Q: What does r2SCAN give for the (010) face of Mn-Fe-Co compound MnFe3Co (Imm2, No. 44) (7.0 Å film) (remark: doubtful)?
A: The WF is 4.75 eV.